r2SCAN+U predicts that NaMnBO3 [C2/c] has a swelling with the Na, against the emptied crystal of 22.7 %, a mean voltage for removing all the Na of 2.63 V, a mean binding energy of the Na of 2.63 eV per atom, an energy above rivals with all the Na removed of 95 meV per atom and a mean voltage of taking out all its Na of 2.63 V. r2SCAN+U gives Na3LaMn3O3(AsO4)3 [P6_3/m] a swelling with the Na, against the emptied crystal of 10.6 %, a mean voltage for removing all the Na of 4.58 V, a mean binding energy of the Na of 4.58 eV per atom, an energy above rivals with all the Na removed of 128 meV per atom and a mean voltage of taking out all its Na of 4.58 V.